{"compound": "orthorhombic CsNdZnTe3", "space_group": "Cmcm", "method": "DD-RSH-CAM", "remark": "4f levels left out", "calculated Eg^dir − Eg (DD-RSH-CAM) [eV]": 0.06}
{"compound": "monoclinic Cd2TeO5", "space_group": "C2/c", "method": "DD-RSH-CAM with spin-orbit coupling", "calculated Eg^dir − Eg (DD-RSH-CAM) [eV]": 0.00}
{"compound": "α-lanthanum metaborate", "method": "DD-RSH-CAM with spin-orbit coupling", "calculated Eg^dir − Eg (DD-RSH-CAM) [eV]": 0.01}
{"compound": "GaSiSe", "space_group": "R-3m", "method": "DD-RSH-CAM with spin-orbit coupling", "calculated Eg^dir − Eg (DD-RSH-CAM) [eV]": 0.00}
{"compound": "AgZnGaSe3", "space_group": "I-42d", "method": "DD-RSH-CAM with spin-orbit coupling", "calculated Eg^dir − Eg (DD-RSH-CAM) [eV]": 0.00}
{"compound": "defect chalcopyrite mercury selenogallate", "method": "DD-RSH-CAM with spin-orbit coupling", "calculated Eg^dir − Eg (DD-RSH-CAM) [eV]": 0.00}
{"compound": "BaMgO2", "space_group": "P3121", "method": "DD-RSH-CAM with spin-orbit coupling", "calculated Eg^dir − Eg (DD-RSH-CAM) [eV]": 0.11}
{"compound": "monoclinic CaBiO2Cl", "space_group": "P21/m", "method": "DD-RSH-CAM with spin-orbit coupling", "calculated Eg^dir − Eg (DD-RSH-CAM) [eV]": 0.44}